Within DFT-PBEsol, BaLaTi$_{2}$C$_{5}$ (space group P4/mmm) is found to have an elastic stiffness coefficient c$_{33}$ of 145.5 GPa, an elastic stiffness coefficient c$_{44}$ of 56.18 GPa, a VRH Poisson's ratio of 0.307, a polycrystalline longitudinal sound velocity of 6.152 km s⁻¹, a transverse wave speed c$_{T}$ in a polycrystalline solid of 3.247 km s⁻¹ and an elastic Debye temperature θ$_{D}$ of 435.4 K. Nb$_{2}$Au$_{4}$Cd$_{3}$ (space group P$\bar{3}$m1) was studied in DFT (r2SCAN), where its elastic stiffness coefficient c$_{33}$ equals 173.6 GPa, its elastic stiffness coefficient c$_{44}$ equals 29.36 GPa, its VRH Poisson's ratio equals 0.391, its polycrystalline longitudinal sound velocity equals 3.643 km s⁻¹, its transverse wave speed c$_{T}$ in a polycrystalline solid equals 1.542 km s⁻¹ and its elastic Debye temperature θ$_{D}$ equals 196.2 K. Within DFT (r2SCAN), Mg$_{2}$GeTe$_{4}$ (space group I$\bar{4}$2m) (lattice parameters set to Mg$_{2}$SiTe$_{4}$ values) is found to have an elastic stiffness coefficient c$_{33}$ of 28.60 GPa, an elastic stiffness coefficient c$_{44}$ of 17.08 GPa, a VRH Poisson's ratio of 0.331, a polycrystalline longitudinal sound velocity of 2.996 km s⁻¹, a transverse wave speed c$_{T}$ in a polycrystalline solid of 1.504 km s⁻¹ and an elastic Debye temperature θ$_{D}$ of 154.1 K. Within BLYP, CaPt3Si2 (space group P6/mmm) is found to have an elastic stiffness coefficient c$_{33}$ of 240.7 GPa, an elastic stiffness coefficient c$_{44}$ of 32.73 GPa, a VRH Poisson's ratio of 0.409, a polycrystalline longitudinal sound velocity of 3.878 km s⁻¹, a transverse wave speed c$_{T}$ in a polycrystalline solid of 1.519 km s⁻¹ and an elastic Debye temperature θ$_{D}$ of 193.8 K. Within hybrid DFT (HSE06), Rb$_{3}$ClBr$_{2}$ (space group P$\bar{3}$m1) is found to have an elastic stiffness coefficient c$_{33}$ of 19.54 GPa, an elastic stiffness coefficient c$_{44}$ of 10.15 GPa, a VRH Poisson's ratio of 0.274, a polycrystalline longitudinal sound velocity of 2.715 km s⁻¹, a transverse wave speed c$_{T}$ in a polycrystalline solid of 1.514 km s⁻¹ and an elastic Debye temperature θ$_{D}$ of 146.1 K. ordered Ba$_{0.5}$Ca$_{0.5}$Te (space group P4/mmm) (lattice parameters set to BaSrTe$_{2}$ values) was studied in DFT (LDA), where its elastic stiffness coefficient c$_{33}$ equals 73.06 GPa, its elastic stiffness coefficient c$_{44}$ equals 13.85 GPa, its VRH Poisson's ratio equals 0.236, its polycrystalline longitudinal sound velocity equals 3.457 km s⁻¹, its transverse wave speed c$_{T}$ in a polycrystalline solid equals 2.032 km s⁻¹ and its elastic Debye temperature θ$_{D}$ equals 199.5 K. Lu$_{3}$C$_{2}$ (space group P$\bar{3}$m1) (lattice parameters set to Sc$_{3}$C$_{2}$ values) was studied in DFT (r2SCAN), where its elastic stiffness coefficient c$_{33}$ equals 156.3 GPa, its elastic stiffness coefficient c$_{44}$ equals 20.69 GPa, its VRH Poisson's ratio equals 0.316, its polycrystalline longitudinal sound velocity equals 3.937 km s⁻¹, its transverse wave speed c$_{T}$ in a polycrystalline solid equals 2.043 km s⁻¹ and its elastic Debye temperature θ$_{D}$ equals 266.6 K. Cu4Si (space group I4/m) was studied in hybrid DFT (HSE06), where its elastic stiffness coefficient c$_{33}$ equals 167.5 GPa, its elastic stiffness coefficient c$_{44}$ equals 71.88 GPa, its VRH Poisson's ratio equals 0.350, its polycrystalline longitudinal sound velocity equals 5.043 km s⁻¹, its transverse wave speed c$_{T}$ in a polycrystalline solid equals 2.422 km s⁻¹ and its elastic Debye temperature θ$_{D}$ equals 354.3 K. strontium thioaluminate (space group I422) was studied in DFT-PBEsol, where its elastic stiffness coefficient c$_{33}$ equals 126.7 GPa, its elastic stiffness coefficient c$_{44}$ equals 25.24 GPa, its VRH Poisson's ratio equals 0.241, its polycrystalline longitudinal sound velocity equals 5.105 km s⁻¹, its transverse wave speed c$_{T}$ in a polycrystalline solid equals 2.983 km s⁻¹ and its elastic Debye temperature θ$_{D}$ equals 347.4 K. KB$_{2}$AsO$_{6}$ (space group R$\bar{3}$) (lattice parameters set to KB$_{2}$SbO$_{6}$ values) was studied in DFT (r2SCAN), where its elastic stiffness coefficient c$_{33}$ equals 39.41 GPa, its elastic stiffness coefficient c$_{44}$ equals 17.83 GPa and its VRH Poisson's ratio equals 0.164. Within DFT-PBEsol, ordered AgBr$_{0.5}$I$_{0.5}$ (space group P4/mmm) is found to have an elastic stiffness coefficient c$_{33}$ of 83.99 GPa, an elastic stiffness coefficient c$_{44}$ of 8.48 GPa, a VRH Poisson's ratio of 0.383, a polycrystalline longitudinal sound velocity of 3.080 km s⁻¹, a transverse wave speed c$_{T}$ in a polycrystalline solid of 1.340 km s⁻¹ and an elastic Debye temperature θ$_{D}$ of 154.0 K. Within DFT-PBEsol, Hf2Co2Cu (space group P4/mbm) (on the lattice of Hf2Co2Au) is found to have an elastic stiffness coefficient c$_{33}$ of 187.0 GPa, an elastic stiffness coefficient c$_{44}$ of 63.88 GPa, a VRH Poisson's ratio of 0.355, a polycrystalline longitudinal sound velocity of 4.120 km s⁻¹, a transverse wave speed c$_{T}$ in a polycrystalline solid of 1.955 km s⁻¹ and an elastic Debye temperature θ$_{D}$ of 263.5 K. Within hybrid DFT (HSE06), Zr$_{2}$CuAs$_{2}$ (space group P6$_{3}$/mmc) is found to have an elastic stiffness coefficient c$_{33}$ of 155.0 GPa, an elastic stiffness coefficient c$_{44}$ of 82.32 GPa, a VRH Poisson's ratio of 0.304, a polycrystalline longitudinal sound velocity of 5.334 km s⁻¹, a transverse wave speed c$_{T}$ in a polycrystalline solid of 2.829 km s⁻¹ and an elastic Debye temperature θ$_{D}$ of 360.4 K. Within BEEF-vdW, Cd$_{2}$SnS$_{3}$ (space group P$\bar{3}$m1) is found to have an elastic stiffness coefficient c$_{33}$ of 94.39 GPa, an elastic stiffness coefficient c$_{44}$ of 28.29 GPa, a VRH Poisson's ratio of 0.308, a polycrystalline longitudinal sound velocity of 4.273 km s⁻¹, a transverse wave speed c$_{T}$ in a polycrystalline solid of 2.252 km s⁻¹ and an elastic Debye temperature θ$_{D}$ of 264.6 K. Within DFT-PBEsol, CdGaBiSe (space group R3m) is found to have an elastic stiffness coefficient c$_{33}$ of 85.35 GPa, an elastic stiffness coefficient c$_{44}$ of 15.28 GPa, a VRH Poisson's ratio of 0.322, a polycrystalline longitudinal sound velocity of 3.286 km s⁻¹, a transverse wave speed c$_{T}$ in a polycrystalline solid of 1.685 km s⁻¹ and an elastic Debye temperature θ$_{D}$ of 181.0 K. ordered CsBaP$_{0.5}$As$_{0.5}$ (space group P4mm) was studied in hybrid DFT (HSE06), where its elastic stiffness coefficient c$_{33}$ equals 29.07 GPa, its elastic stiffness coefficient c$_{44}$ equals 1.81 GPa and its VRH Poisson's ratio equals 0.352. CsKNaP (space group P-3m1) was studied in DFT (r2SCAN), where its elastic stiffness coefficient c$_{33}$ equals 9.82 GPa, its elastic stiffness coefficient c$_{44}$ equals 9.62 GPa, its VRH Poisson's ratio equals 0.217, its polycrystalline longitudinal sound velocity equals 2.966 km s⁻¹, its transverse wave speed c$_{T}$ in a polycrystalline solid equals 1.783 km s⁻¹ and its elastic Debye temperature θ$_{D}$ equals 179.5 K. Zr$_{3}$MoCo$_{2}$Cu$_{2}$ (space group P4mm) was studied in DFT (r2SCAN), where its elastic stiffness coefficient c$_{33}$ equals 184.1 GPa, its elastic stiffness coefficient c$_{44}$ equals 55.94 GPa, its VRH Poisson's ratio equals 0.362, its polycrystalline longitudinal sound velocity equals 5.122 km s⁻¹, its transverse wave speed c$_{T}$ in a polycrystalline solid equals 2.379 km s⁻¹ and its elastic Debye temperature θ$_{D}$ equals 318.9 K. Within DFT (r2SCAN), Fe$_{5}$WSi$_{4}$ (space group P4/mmm) is found to have an elastic stiffness coefficient c$_{33}$ of 505.7 GPa, an elastic stiffness coefficient c$_{44}$ of 155.9 GPa, a VRH Poisson's ratio of 0.268, a polycrystalline longitudinal sound velocity of 7.467 km s⁻¹, a transverse wave speed c$_{T}$ in a polycrystalline solid of 4.203 km s⁻¹ and an elastic Debye temperature θ$_{D}$ of 632.5 K. Within DFT-PBEsol, Nb$_{6}$Sn$_{2}$As (space group P$\bar{6}$2m) is found to have an elastic stiffness coefficient c$_{33}$ of 236.0 GPa, an elastic stiffness coefficient c$_{44}$ of 67.80 GPa, a VRH Poisson's ratio of 0.335, a polycrystalline longitudinal sound velocity of 5.362 km s⁻¹, a transverse wave speed c$_{T}$ in a polycrystalline solid of 2.669 km s⁻¹ and an elastic Debye temperature θ$_{D}$ of 339.0 K. SnPb$_{3}$O$_{6}$ (space group R3) was studied in rev-vdW-DF2, where its elastic stiffness coefficient c$_{33}$ equals 36.31 GPa, its elastic stiffness coefficient c$_{44}$ equals 27.77 GPa and its VRH Poisson's ratio equals 0.304. Within DFT-PBEsol, Co$_{2}$AgSb$_{4}$ (space group R$\bar{3}$m) is found to have an elastic stiffness coefficient c$_{33}$ of 147.7 GPa, an elastic stiffness coefficient c$_{44}$ of 41.91 GPa, a VRH Poisson's ratio of 0.354, a polycrystalline longitudinal sound velocity of 4.168 km s⁻¹, a transverse wave speed c$_{T}$ in a polycrystalline solid of 1.983 km s⁻¹ and an elastic Debye temperature θ$_{D}$ of 246.3 K. Ir$_{5}$Pd (space group P4/mmm) (lattice parameters set to Pt$_{5}$Pd values) was studied in hybrid DFT (HSE06), where its elastic stiffness coefficient c$_{33}$ equals 388.0 GPa, its elastic stiffness coefficient c$_{44}$ equals 175.7 GPa, its VRH Poisson's ratio equals 0.240, its polycrystalline longitudinal sound velocity equals 4.714 km s⁻¹, its transverse wave speed c$_{T}$ in a polycrystalline solid equals 2.757 km s⁻¹ and its elastic Debye temperature θ$_{D}$ equals 368.5 K. Within DFT-PBEsol, CsFeF6 (space group R-3) is found to have an elastic stiffness coefficient c$_{33}$ of 34.20 GPa, an elastic stiffness coefficient c$_{44}$ of 2.97 GPa, a largest local spin magnetic moment μ$_{spin}$ of 2.302 μ_B, a VRH Poisson's ratio of 0.301, a polycrystalline longitudinal sound velocity of 2.399 km s⁻¹ and a transverse wave speed c$_{T}$ in a polycrystalline solid of 1.279 km s⁻¹. ordered Sn$_{0.0625}$Ge$_{0.125}$Si$_{0.8125}$ (space group P$\bar{4}$2m) was studied in DFT-PBEsol, where its elastic stiffness coefficient c$_{33}$ equals 141.7 GPa, its elastic stiffness coefficient c$_{44}$ equals 67.78 GPa, its VRH Poisson's ratio equals 0.231, its empirical Vickers hardness estimate equals 8.479 GPa, its polycrystalline longitudinal sound velocity equals 7.208 km s⁻¹ and its transverse wave speed c$_{T}$ in a polycrystalline solid equals 4.261 km s⁻¹. Rb$_{5}$AuO$_{2}$Se (space group P4/mmm) was studied in DFT-PBEsol, where its elastic stiffness coefficient c$_{33}$ equals 62.46 GPa, its elastic stiffness coefficient c$_{44}$ equals 6.36 GPa, its VRH Poisson's ratio equals 0.309, its polycrystalline longitudinal sound velocity equals 2.968 km s⁻¹, its transverse wave speed c$_{T}$ in a polycrystalline solid equals 1.560 km s⁻¹ and its elastic Debye temperature θ$_{D}$ equals 164.1 K. Within DFT (r2SCAN), Nb$_{2}$NiAl$_{3}$ (space group R$\bar{3}$m) is found to have an elastic stiffness coefficient c$_{33}$ of 332.0 GPa, an elastic stiffness coefficient c$_{44}$ of 117.5 GPa, a VRH Poisson's ratio of 0.215, a polycrystalline longitudinal sound velocity of 7.356 km s⁻¹, a transverse wave speed c$_{T}$ in a polycrystalline solid of 4.434 km s⁻¹ and an elastic Debye temperature θ$_{D}$ of 594.2 K. Within DFT (r2SCAN), Zr$_{2}$Pd$_{2}$InP (space group I$\bar{4}$2d) is found to have an elastic stiffness coefficient c$_{33}$ of 183.0 GPa, an elastic stiffness coefficient c$_{44}$ of 60.07 GPa, a VRH Poisson's ratio of 0.327, a polycrystalline longitudinal sound velocity of 5.183 km s⁻¹, a transverse wave speed c$_{T}$ in a polycrystalline solid of 2.630 km s⁻¹ and an elastic Debye temperature θ$_{D}$ of 324.2 K. Na$_{3}$Sr$_{3}$Sb$_{2}$Bi (space group P$\bar{6}$2m) was studied in DFT-PBEsol, where its elastic stiffness coefficient c$_{33}$ equals 64.78 GPa, its elastic stiffness coefficient c$_{44}$ equals 25.31 GPa, its VRH Poisson's ratio equals 0.205, its polycrystalline longitudinal sound velocity equals 3.617 km s⁻¹, its transverse wave speed c$_{T}$ in a polycrystalline solid equals 2.204 km s⁻¹ and its elastic Debye temperature θ$_{D}$ equals 229.3 K. GaSCl (space group R3m) was studied in r²SCAN+D3(BJ), where its elastic stiffness coefficient c$_{33}$ equals 34.76 GPa, its elastic stiffness coefficient c$_{44}$ equals 6.54 GPa and its VRH Poisson's ratio equals 0.268. BeCdO2 (space group I-42d) was studied in DFT-PBEsol, where its elastic stiffness coefficient c$_{33}$ equals 145.9 GPa, its elastic stiffness coefficient c$_{44}$ equals 88.99 GPa, its VRH Poisson's ratio equals 0.327, its polycrystalline longitudinal sound velocity equals 6.095 km s⁻¹, its transverse wave speed c$_{T}$ in a polycrystalline solid equals 3.089 km s⁻¹ and its elastic Debye temperature θ$_{D}$ equals 472.2 K. Within DFT (r2SCAN), AuGaGeSe4 (space group I-4) is found to have an elastic stiffness coefficient c$_{33}$ of 62.58 GPa, an elastic stiffness coefficient c$_{44}$ of 26.30 GPa, a VRH Poisson's ratio of 0.278, a polycrystalline longitudinal sound velocity of 3.324 km s⁻¹, a transverse wave speed c$_{T}$ in a polycrystalline solid of 1.844 km s⁻¹ and an elastic Debye temperature θ$_{D}$ of 209.1 K.